interstitial H in a stack of amorphous HfO<sub>2</sub> between TiN(001) electrodes with 5.2 extra O per nm², 3.2 Å inside the electrode from interface 1, 8.6×10¹³ per cm²; HSE (remark: one site in one model; only its sign was checked against measurements); change in electron barrier height, ΔΦ<sub>B</sub>,n (positive = higher EWF) 0.00 eV
perovskite SrTiO<sub>3</sub> with 3 Sr replaced by Ba in a supercell of 4 formula units, lowest arrangement found, (001) film clamped to the lattice of SrVO3, space group P4mm; HSE06 on r²SCAN+rVV10 geometries (remark: not checked against measurements; functionals give different forms of the perovskite cell; for one orientation of the dopants); calculated band-gap energy 3.48 eV
polar orthorhombic (Pca2_1) Hf<sub>0.5</sub>Zr<sub>0.5</sub>O<sub>2</sub>, Al on 6.25% of cation sites, Ge on 3.12% of cation sites, compensating O vacancies on 1.56% of O sites, stress-free, one quasi-random Zr15Hf14Al2GeO63 cell; r²SCAN (remark: not checked against measurements); lattice constant a 5.272 Å; unit-cell edge b 5.010 Å; cell parameter c 5.062 Å
Mo_Ru in the outermost atomic layer of Ru(10-10); rev-vdW-DF2; signed vertical distance of Mo above the clean slab's top atoms 0.04 Å; distance of Mo from the ideal lattice position 0.04 Å; distance from the molybdenum atom to its nearest ruthenium neighbor 2.62 Å; net Bader charge of Mo 0.60 e; maximum host-atom displacement 0.05 Å